Computed values

SiO2(10-10) [P3221] covered by YIr2(110) [Fd-3m] was studied in r²SCAN+rVV10 with HSE06 band edges (remark: this method failed a lab check: a barrier's change between two metals on one substrate), where its Φ_Bn equals 3.61 eV and its Φ_Bp equals 4.26 eV. the Ba3As2O8(0001) [R-3m]/ZrO2(111) [Fm-3m] interface was studied in r²SCAN+rVV10, where its work of separation (WoS) equals 0.33 J m⁻², its shortest distance across the interface equals 2.92 Å and its interfacial dipole equals -0.34 eV. Within r²SCAN, a crystalline Al/a-HfSiO4 stack, with 4.5 interfacial O atoms per nm² (remark: a learned potential made the glass) is found to have a work function of the separated electrode of 4.155 eV and an ideal work of separation with unrelaxed surfaces of 1.951 J m⁻². Within r²SCAN+rVV10, the InGaO3(0001) [P63/mmc]/Ba3Nb2O8(0001) [R-3m] interface is found to have a work of separation (WoS) of 0.60 J m⁻², a shortest distance across the interface of 1.85 Å and an interfacial dipole of 2.59 eV. Within r²SCAN with HSE06 band edges, a Pb/a-ZrO2 stack (remark: a learned potential made the glass; doubtful) is found to have a Φ_Bp of 3.78 eV. Within r²SCAN+rVV10 with HSE06 band edges, P63/mmc Ho(0001) on Cmc21 HfGeTe4(010) (remark: this method failed a lab check: a barrier's change between two metals on one substrate; 4f levels left out) is found to have a Φ_Bn of 0.19 eV and a Φ_Bp of 0.47 eV. Y2SiO5(−111) (X2 oxyorthosilicate structure) with a Pt(001) overlayer was studied in r²SCAN+rVV10, where its equilibrium interface separation d_eq equals 1.79 Å. Within HSE06 + spin-orbit coupling, an AlSb0.625As0.375/Ga0.5In0.5As heterostructure, coherently strained to (110)-oriented InP is found to have a conduction-band edge of the second layer above that of the first layer of -0.760 eV, a valence-band edge of the first layer above that of the second layer of 0.123 eV, a calculated energy gap of the first layer of 1.280 eV and a calculated energy gap of the second layer of 0.644 eV.